DFT results

Q: What does r²SCAN+rVV10 give for Rh_2 on single-layer MoSe$_{2}$ (lowest flat-lying form)?
A: The shortest Rh-Rh distance in the cluster is 2.97 Å, the shortest adsorbate–Se(surface) distance is 2.29 Å, the Bader net charge on the supported cluster (positive = electron-deficient) is 0.09 e, the Σm_Hirshfeld over the cluster atoms (spin only) is 1.4 μB and the adhesion energy of the cluster to the support, without cluster relaxation energy (positive = attractive) is 4.44 eV.

Task: estimate the r²SCAN+rVV10 result for 6-atom Rh nanocluster on adsorbate-free beta-Si$_{3}$N$_{4}$(0001) (lowest heaped or upright form) (remark: the surface is metastable, as it has a lower form).
Answer: shortest Rh-Rh distance in the cluster 2.44 Å, shortest adsorbate–N(surface) distance 1.98 Å, Bader net charge on the supported cluster (positive = electron-deficient) -0.19 e, Σm_Hirshfeld over the cluster atoms (spin only) 1.8 μB and adhesion energy of the cluster to the support, without cluster relaxation energy (positive = attractive) 19.23 eV